Calculated properties

VN (space group P-6m2), Au migration by the vacancy mechanism, on V's site, paired with a vacancy of V
functional: RPBE on r2SCAN geometries
remark: the same calculation in r2SCAN missed its lab check; a structure wasn't relaxed in its final electronic state
activation energy of diffusion at a fixed vacancy concentration: 2.21 eV

molybdenum (space group Im-3m), ordered alloy formed by replacing 1 out of every 16 Mo atoms with Ag, Mo15Ag (Pm-3m), neutral cell, [100] uniaxial tension with lateral and shear stresses relaxed
functional: PBEsol
σ_true (tension, ε = 1%): 3.06 GPa
σ_true (tension, ε = 2.5%): 7.30 GPa
σ_true (tension, ε = 5%): 13.5 GPa
σ_true (tension, ε = 7.5%): 18.3 GPa
σ_true (tension, ε = 10%): 21.3 GPa
σ_true (tension, ε = 11.2%): 21.9 GPa

Pd-for-Ti substitution at one site 4.2 Å below the TiN(100) surface
functional: RPBE on rescaled rev-vdW-DF2 geometries
remark: the same calculation in rev-vdW-DF2 missed its lab check on pure metals
E_sub (Pd replacing Ti, solid Pd and Ti as references): 5.91 eV

reaction Co(iPr-amd)2* → Co(iPr-amd)* + iPr-amd* on Co/Si-terminated CoSi(100) precovered with 1.9 N(CH3)2 per nm², 1.56 nm² cell, iPr-amd: N,N'-diisopropylacetamidinate
functional: rev-vdW-DF2
remark: this method missed its lab check on clean surfaces' barriers; the barrier may be far too high, as the path may not begin at the reactant's lowest pose; the surface itself rearranges; the layer rearranges into a higher form than its reference, and a lower one may exist; the clean surface was searched harder than the layer; only an estimate, as no saddle converged; the clean surface's value is doubtful; it binds differently on the clean surface
coverage-induced shift of the transition-state energy from its clean-surface value, both relative to the gas phase: 3.83 eV

otherwise Cl-passivated Ge(001)-2×1 surface, reaction SnCl4(g) → SnCl3* + Cl* (dissociative adsorption) at the two atoms of one dimer (bare Ge and bare Ge), 2.56 nm² simulation cell
functional: HSE06-D3(BJ)//r2SCAN+rVV10 with a ωB97M-V cluster correction
remark: not checked against measurements
precursor-state adsorption energy before reaction (negative = bound): -0.82 eV
E_rxn (product vs. separated reactants): -1.95 eV

bare Pt(111) substrate, ordered monolayer of the carboxylic acid C7H5F9O2 (R-COOH → RCOO* + ½ H2, R = 1H,1H,2H,2H-perfluorohexyl), coverage 3.75 molecules nm⁻², 1 per surface cell
functional: rev-vdW-DF2
remark: this kind of calculation missed its lab check; such tilts were far too large
off-normal tilt of the molecular chains: 36 deg

amorphous ternary oxide containing indium and gallium in a mole ratio of 1 to 2, Ga atom (bonded to 4 O; to 5 O without the defect; 2.81 Å from the defect) at interstitial H (charge -1; as a hydroxyl; nearest metals Ga at 2.4 Å, In at 2.7 Å, Ga at 2.8 Å, Ga at 3.1 Å and Ga at 3.2 Å)
functional: r²SCAN
remark: such values missed their lab check; a learned potential made the glass; metals trap two of the electrons, and in HSE06 such forms are almost never as stable as charge +1; includes a lasting rearrangement of the glass
C_Q (e²qQ/h) of ⁷¹Ga: 13.8 MHz
ηQ: 0.73

2H-aluminum nitride, aluminum on the nitrogen site, net magnetization 1 μB (q = -1), 0 μB (q = -2)
functional: HSE06
remark: such barriers missed their lab check, and real ones can be far lower
classical barrier to electron trapping by the defect in charge state -1, from configuration-coordinate curves: 0.03 eV
activation barrier for capture of an electron at charge -1, Marcus model: 0.03 eV

amorphous In-Ga-Zn-O (In:Ga:Zn = 5:1:6), O atom (neighbours Zn at 1.91 Å (which has 4 O), Zn at 1.93 Å (4 O), In at 2.11 Å (4 O); 2.7 Å from the defect) at interstitial H (charge -1; as H on metal; nearest metals Zn at 1.7 Å, In at 1.9 Å, Zn at 2.2 Å, Zn at 3.3 Å and In at 3.5 Å)
functional: HSE06 ΔSCF on r2SCAN geometries
remark: not checked against measurements; a learned potential made the glass; usually not the lowest form at this charge; without the cell's charged background, about 0.2 eV higher per unit of positive charge
EB(O 1s) − ⟨EB(O 1s, defect-free film)⟩: -0.40 eV

hafnon (hafnium silicate), scandium replacing hafnium, net magnetization 1 μB (q = 0), 0 μB (q = -1)
functional: DD-r2SCAN + one-dimensional multiphonon theory with HSE06 coupling
remark: the same atoms are lower as another defect; from an extrapolated curve; near or past the s-wave limit, so it only shows fast capture; such values missed their lab check badly, and real capture can be far faster
hole capture cross-section σp at 300 K via direct multiphonon emission, defect charge q = -1 before capture: 1.6e-12 cm²

(Ca, Nb)-codoped t-HfO2 (P42/nmc) with dopants on 6.25% and 12.5% of cation sites, respectively, zero pressure, one Hf26Nb4Ca2O64 SQS
functional: HSE06
remark: not checked against measurements; the tetragonal cell is distorted, and is tetragonal only on average; the cell is held, and may deform if free
average ion-clamped dielectric constant ε∞: 4.44

Rh in place of one Ru atom in the top plane of the Ru(10-10) surface
functional: BEEF-vdW on rescaled rev-vdW-DF2 geometries
remark: the same calculation in rev-vdW-DF2 missed its lab check on pure metals
E_sub (Rh replacing Ru, solid Rh and Ru as references): -0.39 eV
segregation energy relative to the equivalent site 4.6 Å below the surface (negative if this site is favored): -0.35 eV

cyclo-CH2CH2CHCHCH2CHCHCH adsorbed on Rh(100)
functional: RPBE//rev-vdW-DF2
remark: the same calculation in rev-vdW-DF2 missed its lab check; some starts fell apart, so it may be short-lived
formation energy relative to CH4(g) and H2(g): 8.96 eV

monoclinic (P21/c) Hf0.5Zr0.5O2 with La on 6.25% of the cation sites and Cl on 3.12% of the anion sites, stress-free, one quasi-random Hf15Zr15La2O62Cl2 cell
functional: HSE06
remark: not checked against measurements
average ion-clamped dielectric constant ε∞: 4.44

bare GaAs(110) with an in-plane strain of +1.5%, reaction Ga(CH3)3(g) → Ga(CH3)2* + CH3* (dissociative adsorption; Ga(CH3)2 goes to the As atom and CH3 to the Ga atom) at two bonded surface atoms (bare Ga and bare As), 1.39 nm² simulation cell
functional: rev-vdW-DF2//r2SCAN+rVV10
remark: not checked against measurements
precursor-state adsorption energy before reaction (negative = bound): -0.78 eV
E_rxn (product vs. separated reactants): -1.18 eV

amorphous ternary oxide containing gallium and zinc in a mole ratio of 1 to 1, O atom (bonded to 4 Zn at 1.90 to 1.98 Å), quenched, defect-free, sample ID 4
functional: HSE06 on r2SCAN geometries
remark: such values missed their lab check; a learned potential made the glass
C_Q(¹⁷O): -1.38 MHz